We ran DD-PBE0 on amorphous indium gallium zinc oxide (In:Ga:Zn = 1:3:6 in atomic ratio) with interstitial oxygen (at a site where it rests at charge 0 as a peroxide ion, with O bonded to Ga at 1.92 Å, Zn at 2.13 Å, Zn at 2.19 Å, and O bonded to Zn at 2.08 Å, Ga at 2.08 Å) (remark: a learned potential made the glass; not checked against measurements, and a related check on crystals missed; a single hole may be bound too weakly; one site in one model; includes a lasting rearrangement of the glass; a lower form of another sort isn't counted) and found that its effective correlation energy U is -0.99 eV.
When oxygen interstitial (O_i) in amorphous Ga-Zn oxide with Ga:Zn = 1:2 (at a site where it rests at charge 0 as a peroxide ion, with O bonded to Zn at 1.97 Å, Ga at 2.21 Å, Zn at 2.24 Å, and O bonded to Zn at 1.93 Å, Zn at 2.00 Å) is calculated with DD-PBE0 (remark: a learned potential made the glass; not checked against measurements, and a related check on crystals missed; a single hole may be bound too weakly; one site in one model; includes a lasting rearrangement of the glass), the effective correlation energy U is -0.80 eV.